Crystal	Case	Functional	Remark	Result
the reaction SiBr2CH3* → SiBrCH3* + Br* on Mo(110)	-	RPBE//rev-vdW-DF2	a reactant or product has no intact minimum; further bonds break past the saddle	activation barrier from the adsorbed reactant 0.10 eV
reaction Ru(Cp)* → Ru(cyclo[CCHCHCHCH])* + H* on Ru(0001) precovered with 3.9 CN per nm²	1.02 nm² cell	optB88-vdW//rev-vdW-DF2	the same calculation in rev-vdW-DF2 missed its lab check on clean surfaces' barriers	activation barrier from the adsorbed reactant 1.14 eV; reverse activation barrier from the separately adsorbed products 0.86 eV